* ScSbNi2O6 [R3], V substituting for Ni (site 2 of 2), 1 in 8: OFR2 net spin moment of the cell 1 μB, largest spin moment on one atom 2.275 μB
* Au3Pd2Sn2 [C2/m], (010) surface, 8.7 Å thick: PBEsol calculated band gap 0.00 eV
* NiRu2Y3 [P4/mmm]: PBEsol bulk modulus 113 GPa
* Br4Cl2KMgSb [C2]: PBEsol mean electronic relative permittivity 3.548, long-wavelength refractive index (mean over directions) 1.884
* LaAu2Ge2 [P4/nmm], neutral La vacancy, 40-atom cell: r²SCAN mean outward shift of the defect site's first shell of neighbours -0.013 Å, largest shift of a host atom 0.061 Å
* O6Sn2Zr [P-31m], Hf replacing Zr (Hf_Zr), substituted fraction x = 1/6: r2SCAN+D3(BJ) calculated widest gap near the Fermi level 3.958 eV, calculated gap between filled and empty levels 3.958 eV
* CrV5W2 [I4/mmm], Ni replacing Cr (Ni_Cr), substituted fraction x = 1/4: HSE06 density of states within about 0.4 eV of the Fermi level 0.748 states/eV per atom
* FePdTe2 [P-3m1], (10-10) surface, 10.3 Å thick: PBEsol net magnetic moment 0.40 μB/atom